formula	space group	functional	average bond length from Cl to its 6 closest atoms [Å]	average bond length from Br to its 6 closest atoms [Å]
AuNa$_5$BrCl$_3$	Cm	DFT-HSE06	2.861	2.954